{"formula": "hydroxylated monoclinic HfO2(-111), with 2.3 terminal OH and 2.3 bridging OH per nm²", "case": "reaction O-H* + SnI4 → O-SnI3* + HI (first ligand exchange), 1.31 nm² cell", "xc": "transition-state theory on HSE06-D3(BJ)//r²SCAN+rVV10", "remark": "r2SCAN+rVV10 missed its lab check on barriers; the products lie above the transition state", "log₁₀ of the barrier-crossing rate constant (s⁻¹) from an intermediate at 100 °C": 0.4, "log₁₀ of the barrier-crossing rate constant (s⁻¹) from an intermediate at 200 °C": 3.2, "log₁₀ of the barrier-crossing rate constant (s⁻¹) from an intermediate at 300 °C": 5.1, "log₁₀ of the barrier-crossing rate constant (s⁻¹) from an intermediate at 400 °C": 6.4}
{"formula": "Co-decorated Σ9 [1-10] (221) symmetrical tilt GB in CsCl-type NiAl (Co on Al sites)", "case": "number of solute atoms per unit GB area = 4.06 nm⁻²", "xc": "GGA-PBEsol", "remark": "a lower structure may exist", "magnetic moment of the Co impurity [Bohr magnetons]": 1.21}
{"formula": "clean C54-TiSi2(001) slab", "case": "surface Ti atom (bonded to 8 Si, and to S of the adsorbate; 0.1 Å below the adsorbate-free surface's top heavy atom) beside reacted SOCl2 (split into S (on Si and Ti), O (on Si and Ti) and 2 × Cl (on Ti)), coverage = 0.64/nm2", "xc": "PBEsol ΔSCF on r²SCAN+rVV10 geometries", "remark": "its lab check passed, but had no case like this; the thin slab distorts; the surface is metastable, as it has a lower form; other products may be lower", "titanium 2p3/2 core-electron binding energy shift (ΔCEBE) from the same level in the substrate [eV]": 0.43}
{"formula": "the reaction SiFI* → SiF* + I* on Co/Si-terminated CoSi2(110)", "xc": "harmonic transition-state theory on RPBE//rev-vdW-DF2", "log10(k1/s⁻¹), forward step, T = 200 °C": 10.9, "log10(k1/s⁻¹), forward step, T = 300 °C": 11.2, "log10(k1/s⁻¹), forward step, T = 400 °C": 11.4, "log10 of the backward rate constant in site⁻¹ s⁻¹ at 300 °C and unit coverages": 5.9}
{"formula": "amorphous indium-gallium oxide (1:5 In:Ga)", "case": "O atom (bonded to 2 In and 2 Ga; 3.39 Å from the defect) at interstitial H (charge -1; as a hydroxyl; nearest metals Ga at 2.5 Å, Ga at 2.5 Å, Ga at 2.6 Å, Ga at 2.6 Å and Ga at 2.9 Å)", "xc": "r²SCAN", "remark": "not checked against measurements; a learned potential made the glass; metals trap two of the electrons, and in HSE06 such forms are almost never as stable as charge +1; includes a lasting rearrangement of the glass; without the cell's charged background, about 0.2 eV higher per unit of positive charge; with the core hole its sign may differ", "initial-state O 1s core-level shift (CLS) from the mean O binding energy in the defect-free film [eV]": 0.54, "initial-state oxygen 1s core-electron binding energy minus that of the same atom without the defect [eV]": -0.10}
{"formula": "amorphous 1:3:2 indium-gallium-zinc oxide", "case": "O atom (bonded to 2 Ga and 1 Zn; 3.63 Å from the defect) at an O vacancy holding one H (charge +1; as H on metal; the missing O was bonded to 2 Ga and 1 Zn; nearest metals Ga at 1.8 Å, Zn at 2.0 Å, Ga at 2.8 Å, Zn at 3.3 Å and Ga at 3.5 Å)", "xc": "LAK on r²SCAN geometries", "remark": "such values missed their lab check; a learned potential made the glass; includes a lasting rearrangement of the glass", "¹⁷O quadrupolar coupling constant C_Q [MHz]": 5.42}
{"formula": "molybdenum on the aluminum site near the a-Al2O3/1L-MoS2 interface", "case": "interface 1, depth 2.3 Å into a-Al2O3, 4 oxygen neighbors", "xc": "HSE06+D3(BJ)", "remark": "one site in one model; a broken-symmetry spin state; its depth differs with its charge", "net spin magnetic moment in charge state -1 [Bohr magnetons]": 0.00, "d_min of the Mo atom (bond to O, q = -1) [angstrom]": 1.869, "IAO atomic charge of Mo for the defect in charge state -1 [e]": 1.36, "maximum Hirshfeld spin moment on a single atom (Mo), charge state -1 [Bohr magnetons]": -1.07}
{"formula": "baddeleyite (zirconium oxide)", "case": "C_i, overall spin moment 1 μB when the defect charge is -3, 0 μB when it is -4, metastable arrangement when it is -3", "xc": "r²SCAN", "remark": "one charge is never the lowest (negative U); the same atoms are lower as another defect; such barriers missed their lab check, and real ones can be far lower", "classical barrier for electron capture at charge state -3 (configuration-coordinate diagram) [eV]": 0.01, "Marcus barrier for conduction-band electron capture by the -3 charge state [eV]": 0.01}
{"formula": "α-cristobalite SiO2(101) with 4.9 single silanols per nm²", "case": "gain peak (mostly the O-H stretch of OH bonded to Hf) in the infrared difference spectrum (after less before, reacting groups only, field normal to the surface, 20 cm-1 line width) of the step O-Hf(OMe)3* + H2O → O-Hf(OH)(OMe)2* + MeOH (earlier: Hf(OMe)4 monomer binds at O-H and loses OMe as MeOH), 1.6 nm² cell", "xc": "r²SCAN+rVV10", "remark": "not checked against measurements; the product may have lower forms", "gain in integrated IR intensity per cell, taken as that of one line of matching height [km/mol]": 14}
{"formula": "amorphous In-Zn oxide (In:Zn = 5:1)", "case": "Zn atom (neighbours O at 1.92, 1.92 and 1.93 Å; H at 1.70 Å; nearest metal In at 2.97 Å; 1.7 Å from the defect) at interstitial H (charge -1; as H on metal; nearest metals Zn at 1.7 Å, In at 1.9 Å, In at 2.3 Å, In at 3.1 Å and In at 3.4 Å)", "xc": "HSE06 on r²SCAN geometries", "remark": "such values missed their lab check; a learned potential made the glass; usually not the lowest form at this charge", "⁶⁷Zn C_Q [MHz]": 19.1, "quadrupolar asymmetry parameter ηQ": 0.26}
{"formula": "In2O3 in the amorphous phase", "case": "O atom (bonded to 4 In; 2.30 Å from the defect) at an O vacancy holding one H (charge +1; as H on metal; the missing O was bonded to 4 In; nearest metals In at 1.9 Å, In at 2.2 Å, In at 2.2 Å, In at 2.7 Å and In at 3.4 Å)", "xc": "LAK on r²SCAN geometries", "remark": "such values missed their lab check; a learned potential made the glass", "¹⁷O quadrupolar coupling constant C_Q [MHz]": 1.91}
{"formula": "IrF6* → IrF5* + F* on Ir(211) already carrying 5.5 × 10¹⁴ H adatoms/cm²", "case": "periodic surface cell of 1.09 square nanometres", "xc": "RPBE//rev-vdW-DF2", "barrier height from the adsorbed reactant to the transition state [eV]": 0.40, "ETS relative to the gas-phase reactant [eV]": -0.46}
{"formula": "NiSi", "sg": "Pnma", "case": "randomly placed Ir atoms on Ni sites, 12.0 per 100 lattice sites, or 24% of the Ni sites", "xc": "r²SCAN on PBEsol geometries", "approximate relative contribution of nickel to the PDOS at EF [%]": 65, "approximate relative contribution of silicon to the PDOS at EF [%]": 17, "approximate relative contribution of iridium to the PDOS at EF [%]": 18}
{"formula": "Cu", "sg": "Fm-3m", "case": "randomly placed Mo atoms on Cu sites, 2.9 per 100 lattice sites, begun with parallel moments", "xc": "GGA-PBEsol", "remark": "relaxed without spin", "RMS atomic displacement from lattice sites [angstrom]": 0.04, "largest principal strain against the equal-volume perfect lattice in any cell, good to 2 points [%]": 1.0}
{"formula": "free-standing (111) slab of polar orthorhombic (Pca21) HfO2 with 6 cation layers", "case": "polar axis c, with 1 × (OH⁻ added on the positive face and H⁺ added on the negative face), doped with 1 Al for Hf and 1 interstitial H per 45 Å² cell, dopants in the outermost cation layer at the polarization's positive face", "xc": "r²SCAN+rVV10", "remark": "not checked against measurements; sensitive to the arrangement of H", "change in the vacuum level difference across the slab relative to the undoped slab (positively polarised face minus negatively polarised face) [eV]": 0.15}
{"formula": "Hf(NH3)I2(ad) → Hf(NH2)(HI)I(ad) on HfN(100) (Hf/N-terminated)", "xc": "rev-vdW-DF2", "remark": "this method missed its lab check; only an estimate, as no saddle converged", "barrier height from the adsorbed reactant to the transition state [eV]": 1.54}
{"formula": "Ge(100)(2×1) with 0.5 ML OH and 0.5 ML H paired on each dimer, with OH confined to one side of the row", "case": "surface O atom (bonded to Ge, and to Zr of the adsorbate; level with the adsorbate-free surface's top heavy atom) beside the adsorbed product of the step O-H* + Zr(NMe2)4 → O-Zr(NMe2)3* + HNMe2, coverage = 0.78/nm2", "xc": "r²SCAN+rVV10", "remark": "the product may have lower forms", "bond length d(O-Ge) [angstrom]": 1.77, "O–Zr(ads) bond length [angstrom]": 1.96}
{"formula": "Cl-modified Mo(100) (1.3 Cl nm⁻² added to the bare surface)", "case": "recoil ejection of Cl from the surface, Cl recoil perpendicular to and away from the surface, outermost site, 2 Cl–Mo surface bonds, cell area 0.79 nm², 0 K", "xc": "r²SCAN molecular dynamics", "remark": "not checked against measurements", "est. post-escape outward K.E. of Cl (recoil energy 6.802 eV) [eV]": 2.09}
{"formula": "clean AlAs(110) surface", "case": "band of the umbrella of CH3 bonded to C (3 modes per cell) at the reacting site after the step AsH2C(CH3)3(g) → AsHC(CH3)3* + H* (at two bonded surface atoms (bare Al and bare As)), slab model with a cell area of 1.4 nm²", "xc": "rev-vdW-DF2", "remark": "not checked against measurements; the product may have lower forms", "absolute IR intensity A per cell (E-field perpendicular to the surface) [km/mol]": 4.4}
{"formula": "alpha-gallia", "case": "Ag_i", "xc": "r²SCAN with HSE06 band edges + a hydrogenic model with r²SCAN's band mass", "remark": "a lower state may be missing; less sure for a partly filled d or f shell; the host's gap may be too narrow", "transition level ε(+1/0) measured from the VBM [eV]": 4.62, "transition level ε(+1/0) measured down from the CBM [eV]": 0.02}
{"formula": "4H-carborundum", "case": "Al_Si-Cl_C associate, 4H polytype, charge -1, spin 1/2, on the hexagonal site of C and the quasi-cubic site of Si, about C1 symmetry, nucleus: C with 4 Si at 1.84 to 1.90 Å, 1.84 Å from the atom with the most spin", "xc": "PBEsol on HSE06 geometries", "isotropic ¹³C hyperfine coupling constant [MHz]": 34.4, "¹³C anisotropic hyperfine parameter b (A∥ = a + 2b) [MHz]": 1.63, "spin density integrated over the atom's Voronoi cell [electrons]": 0.031}
{"formula": "extra H atom at an interstitial site near the amorphous La2O3/amorphous HfO2 interface", "case": "distance to interface 1 = 3.8 Å, in a-HfO2, CN(O) = 1 at q = +1, CN(Hf) = 2 and CN(La) = 2 at q = -1", "xc": "TASK", "remark": "one site in one model; shallow levels aren't counted; its depth differs with its charge", "most stable defect charge state with the Fermi energy at the amorphous La2O3 valence-band edge [e]": 1, "stable charge state at the CBM of amorphous La2O3 [e]": -1}
{"formula": "zircon-type ZrSiO4", "case": "Pt_i", "xc": "r²SCAN", "platinum Bader net charge at a total defect charge of +4 [e]": 1.49, "platinum Bader net charge at a total defect charge of +3 [e]": 1.13, "platinum Bader net charge at a total defect charge of +2 [e]": 0.73, "platinum Bader net charge at a total defect charge of +1 [e]": 0.26, "platinum Bader net charge at a total defect charge of 0 [e]": -0.28, "platinum Bader net charge at a total defect charge of -2 [e]": -1.00}
{"formula": "diamond(100)-(2×1) with each dimer atom capped by one H", "case": "etch step (*C)2(*CH)CH + HF(g) + HF(g) → (*C)2(*CH)CF + HF(g) + H2(g) (HF replacing H, with a second HF as the proton's relay), lateral cell size: 1.01 nm²", "xc": "transition-state theory on HSE06-D3(BJ)//r²SCAN+rVV10 with a CCSD(T) cluster correction", "remark": "r2SCAN+rVV10 missed its lab check on barriers; the saddle may be that of another motion", "log10 of the rate constant in s⁻¹ for reaction from the adsorbed state at 25 °C": -44.7, "log10 of the rate constant in s⁻¹ for reaction from the adsorbed state at 250 °C": -19.9, "log10 of the rate constant in s⁻¹ for reaction from the adsorbed state at 600 °C": -6.7}